Q: What does LDA give for the As(Co) defect in hexagonal Co₃Si (P6₃/mmc, #194) (1-in-18 replacement)?
A: The density of states within about 0.4 eV of the Fermi level is 1.272 states/eV per atom.